DFT results

crystal & space group & system & method & result \\
\hline
AlCTa$_2$ & P6$_3$/mmc & vanadium replacing Ta & r²SCAN & magnetic moment on the V atom 0 μB; trace of the relaxation volume tensor -4.1 Å³; minimum V-C distance 2.07 Å \\
Al$_3$Ni$_2$ & P$\bar{3}$m1 & vanadium replacing Al, lowest-energy inequivalent site & RPBE on r2SCAN geometries & magnetic moment on the V atom 0.65 μB \\
trinickel silicide & Pm$\bar{3}$m & vanadium diffusing interstitially & optB86b-vdW on r2SCAN geometries & V magnetic moment in the lowest-energy configuration 0 μB \\